DFT results

HSE06 on r2SCAN geometries gives a Ga atom (with a share of the trapped electrons; neighbours O at 1.88, 1.89 and 1.96 Å; nearest metal Zn at 2.46 Å; 2.29 Å from the defect) at interstitial H (charge -1; as a hydroxyl; nearest metals Ga at 2.3 Å, Zn at 2.3 Å, Zn at 2.4 Å, Zn at 2.6 Å and Zn at 2.7 Å) in amorphous Ga-Zn oxide (Ga:Zn = 1:2) (remark: such values missed their lab check; a learned potential made the glass; metals trap two of the electrons, and in HSE06 such forms are almost never as stable as charge +1; includes a lasting rearrangement of the glass) a quadrupole coupling C_Q of ⁷¹Ga of -21.9 MHz and a field-gradient asymmetry η of 0.81.
LAK on r2SCAN geometries predicts that a Ga atom (bonded to 4 O; to 5 O without the defect; 3.01 Å from the defect) at an O vacancy holding one H (charge +1; as H on metal; the missing O was bonded to 1 Ga and 3 Zn; nearest metals Zn at 1.8 Å, Zn at 1.9 Å, Zn at 2.6 Å, Ga at 3.0 Å and In at 3.4 Å) in amorphous InGaZnO4 (remark: such values missed their lab check; a learned potential made the glass) has a quadrupole coupling C_Q of ⁷¹Ga of -23.1 MHz.
r2SCAN with semicore states predicts that a Ga atom (bonded to 4 O at 1.81 to 1.90 Å) in amorphous Ga-Zn mixed oxide with a molar Ga-to-Zn ratio of 1:5 (no defects, quench #2) (remark: such values missed their lab check; a learned potential made the glass) has a quadrupole coupling C_Q of ⁷¹Ga of -19.0 MHz.
LAK on r2SCAN geometries gives a Ga atom (with a share of the trapped electrons; neighbours O at 1.87, 1.89 and 1.97 Å; nearest metal Ga at 2.38 Å; 3.97 Å from the defect) at interstitial H (charge -1; as a hydroxyl; nearest metals Ga at 2.4 Å, Ga at 2.4 Å, Ga at 2.5 Å, Ga at 2.5 Å and Ga at 2.6 Å) in amorphous Ga-Zn mixed oxide with a molar Ga-to-Zn ratio of 2:1 (remark: such values missed their lab check; a learned potential made the glass; metals trap two of the electrons, and in HSE06 such forms are almost never as stable as charge +1) a quadrupole coupling C_Q of ⁷¹Ga of 30.4 MHz and a field-gradient asymmetry η of 0.40.
r2SCAN predicts that a Ga atom (with a share of the trapped electrons; neighbours O at 1.82, 1.88 and 2.00 Å; H at 1.55 Å; nearest metal Ga at 2.76 Å; 1.55 Å from the defect) at an O vacancy holding one H (charge -1; as H on metal; the missing O was bonded to 1 In and 2 Ga; nearest metals Ga at 1.7 Å, Ga at 1.9 Å, In at 2.0 Å, In at 3.2 Å and Ga at 3.2 Å) in amorphous In-Ga mixed oxide with a molar In-to-Ga ratio of 3:1 (remark: such values missed their lab check; a learned potential made the glass; it may ionize in a larger cell; metals trap two of the electrons, and in HSE06 such forms are almost never as stable as charge +1) has a quadrupole coupling C_Q of ⁷¹Ga of -32.2 MHz and a field-gradient asymmetry η of 0.70.
r2SCAN gives a Ga atom (bonded to 4 O at 1.83 to 1.94 Å) in Ga2O3 with an amorphous structure (no defects, quench #3) (remark: such values missed their lab check; a learned potential made the glass) a quadrupole coupling C_Q of ⁷¹Ga of 20.8 MHz and a field-gradient asymmetry η of 0.76.
r2SCAN with semicore states gives a Ga atom (bonded to 5 O at 1.82 to 2.02 Å) in amorphous oxide with a metal composition of In:Ga:Zn = 2:2:1 (no defects, quench #5) (remark: such values missed their lab check; a learned potential made the glass) a quadrupole coupling C_Q of ⁷¹Ga of -9.5 MHz.
r2SCAN gives a Ga atom (bonded to 4 O; 3.69 Å from the defect) at an O vacancy holding one H (charge -1; as H on metal; the missing O was bonded to 2 In and 2 Ga; nearest metals In at 1.5 Å, Zn at 1.7 Å, In at 2.3 Å, Ga at 2.8 Å and Ga at 3.7 Å) in amorphous oxide with a metal composition of In:Ga:Zn = 4:2:3 (remark: such values missed their lab check; a learned potential made the glass; metals trap two of the electrons, and in HSE06 such forms are almost never as stable as charge +1; the sign means little, as η is near 1) a quadrupole coupling C_Q of ⁷¹Ga of -17.8 MHz and a field-gradient asymmetry η of 0.96.